{"formula": "Mg2Pd5Sn", "sg": "Pbam", "xc": "r²SCAN", "width of the energy window where the principal components of Re ε differ in sign [eV]": 0.00, "CIELAB chroma": 5, "lightness in CIE L*a*b* colour space": 84, "a* (+ red, − green)": 1, "CIELAB yellow-blue coordinate b*": 5, "minimum plasma energy over polarizations [eV]": 3.68}